DFT results

At the r2SCAN with semicore states level, an O atom (bonded to 2 In and 1 Ga at 1.81 to 2.26 Å) in a-InGaZnO₄ (cooling rate 270 K/ps) (defect-free, quenched sample 1) (remark: such values missed their lab check; a learned potential made the glass) shows a ¹⁷O quadrupole coupling C_Q (eQV_zz/h) of 5.22 MHz.